| Formula | Symmetry | Theory | Remark | Mean altermagnetic splitting in HSE06 [eV] |
|---|---|---|---|---|
| orthorhombic MnIBr | Pmn2_1 | a study of an altermagnet's splitting in HSE06 (with r2SCAN's k-mesh correction) | from a coarse k-mesh | 0.051 |
| orthorhombic vanadium(II) fluoride | P2_12_12 | a test of r2SCAN+U+rVV10's magnetic order (no splitting calculated) | - | 0.000 |
| RbCuFeF6 | P1 | a test of r2SCAN+rVV10's magnetic order (no splitting calculated) | - | 0.000 |
| KMn2CuSb2 | I41md | a study of an altermagnet's splitting in HSE06 (with r2SCAN's k-mesh correction) | from a coarse k-mesh | 0.116 |
| rhombohedral Cd2Ga3CrO8 | R-3m | a test of r2SCAN+U's magnetic order (no splitting calculated) | - | 0.000 |
| OsO2F | Cc | a study of an altermagnet's splitting in HSE06 (with r2SCAN+rVV10's k-mesh correction) | - | 0.097 |
| monoclinic TlReOCl5 | Cc | a study of an altermagnet's splitting in HSE06 (with r2SCAN+rVV10's k-mesh correction) | from a coarse k-mesh | 0.048 |
| tetragonal Fe2AuF3 | I-4m2 | a test of r2SCAN+U's magnetic order (no splitting calculated) | - | 0.000 |
| ε-iron oxyhydroxide | - | a study of an altermagnet's splitting in HSE06 (with r2SCAN+rVV10's k-mesh correction) | from a coarse k-mesh | 0.108 |
| CuMnTeI | I212121 | a study of an altermagnet's splitting in HSE06 (with r2SCAN's k-mesh correction) | from a coarse k-mesh | 0.094 |
| monoclinic Co(SO4)F | C2/c | a test of r2SCAN+U's magnetic order (no splitting calculated) | - | 0.000 |
| orthorhombic Sr2Fe3O3S2 | Pbam | a test of r2SCAN's magnetic order (no splitting calculated) | - | 0.000 |
| tetragonal GeRuO4 | I4_1md | a study of an altermagnet's splitting in HSE06 (with r2SCAN's k-mesh correction) | from a coarse k-mesh | 0.096 |
| orthorhombic lithium iron(III) oxide | Pnnm | a study of an altermagnet's splitting in HSE06 (with r2SCAN's k-mesh correction) | from a coarse k-mesh | 0.161 |
| Sm3MnFe2O9 | P1 | a test of r2SCAN's magnetic order (no splitting calculated) | - | 0.000 |
| hexagonal vanadium triiodide | P6_3/mcm | a test of r2SCAN+rVV10's magnetic order (no splitting calculated) | - | 0.000 |
| Fe2VO5 | Cc | a study of an altermagnet's splitting in HSE06 (with r2SCAN+U's k-mesh correction) | - | 0.050 |
| orthorhombic La2NiO3F2 | Cccm | a study of an altermagnet's splitting in HSE06 (with r2SCAN+U's k-mesh correction) | - | 0.013 |
| orthorhombic Fe(OH)2F | C222_1 | a test of r2SCAN's magnetic order (no splitting calculated) | - | 0.000 |
| monoclinic CrVI2Br2 | C2/c | a study of an altermagnet's splitting in HSE06 (with r2SCAN+U+rVV10's k-mesh correction) | - | 0.039 |
| monoclinic CoSO4·H2O | C2/c | a test of r2SCAN's magnetic order (no splitting calculated) | - | 0.000 |
| monoclinic Cu2MnF6 | P2_1/c | a test of r2SCAN's magnetic order (no splitting calculated) | - | 0.000 |
| orthorhombic CoMnO2 | Pmn2_1 | a test of r2SCAN+U's magnetic order (no splitting calculated) | - | 0.000 |
| Na3Ni2SbO6 | Fddd | a study of an altermagnet's splitting in HSE06 (with r2SCAN's k-mesh correction) | from a coarse k-mesh | 0.030 |
| monazite-type lanthanum chromate(V) | - | a test of r2SCAN's magnetic order (no splitting calculated) | - | 0.000 |
| Sr4Mn3O10 | Cmce | a study of an altermagnet's splitting in HSE06 (with r2SCAN+U's k-mesh correction) | from a coarse k-mesh | 0.009 |
| triclinic K2Co(SeO4)2·2H2O | P-1 | a test of r2SCAN+U's magnetic order (no splitting calculated) | - | 0.000 |
| tetragonal NaMn2SbPo | I4_1md | a study of an altermagnet's splitting in HSE06 (with r2SCAN's k-mesh correction) | from a coarse k-mesh | 0.187 |
| orthorhombic manganese mononitride | Cccm | a test of r2SCAN's magnetic order (no splitting calculated) | - | 0.000 |
| FeSbO4 | P-421m | a study of an altermagnet's splitting in HSE06 (with r2SCAN's k-mesh correction) | from a coarse k-mesh | 0.143 |
| orthorhombic KFeIrF7 | Imma | a test of r2SCAN's magnetic order (no splitting calculated) | - | 0.000 |
| orthorhombic CsVO2 | Pnma | a test of r2SCAN+U's magnetic order (no splitting calculated) | - | 0.000 |